compound & symmetry & case & theory & mean distance from B to 4 Ge neighbours (for the defect's B, 64-site cell, one k-point) [Å] \\
\hline
diamond-cubic Ge & Fd-3m & B on Ge's site, at the measured lattice, charge -1, Td symmetry & RPBE & 2.139 \\